bare TiN(100), reaction [C3H3N2]* + Ru(EtCp)2 → EtCp* + [C3H3N2]Ru(EtCp)* (Ru(EtCp)2 = bis(ethylcyclopentadienyl)ruthenium) at a full inhibitor layer of imidazole (bound by imidazole → C3H3N2* + ½ H2; 3.9 per nm²), 1.78 nm² cell, gas at 10 Pa by transition-state theory on optB88-vdW//r²SCAN+rVV10 (remark: not checked against measurements; from a constrained structure, not a true saddle; other bonds change too; the product can fall back, so it assumes a further step that takes 1 s; with estimated vibrations) -> log10 of the net rate per site in s⁻¹ at 150 °C, for this reaction in the absence of competing ones -6.6, log10 of the net rate per site in s⁻¹ at 250 °C, for this reaction in the absence of competing ones -6.3, log10 of the net rate per site in s⁻¹ at 350 °C, for this reaction in the absence of competing ones -7.5